Computed values

Compound  Space group  Case  Method  Remark  Change in relaxed cleavage energy per aluminum atom (energy of segregation from the crystal to the cleaved surface, negative means embrittlement) [eV]  Relaxed (W<sub>sep</sub> − W<sub>sep</sub>,pure)/W<sub>sep</sub>,pure [%]
Cu  No. 225  decohesion at a (100) layer of aluminum atoms substituting for copper, 3.92 Al per nm² or 1 per 4 primitive cells of the plane, neutral cell, cut between atomic planes 1.79 Å apart  PBEsol on rescaled r2SCAN geometries  the same calculation in r2SCAN missed its lab check  -0.12  -2.0